Computed values

compound; method; total-energy difference, adatom at the base of the step minus adatom on the terrace [eV]
single Bi adatom at a close-packed step of Cu(100); r2SCAN+rVV10; -0.369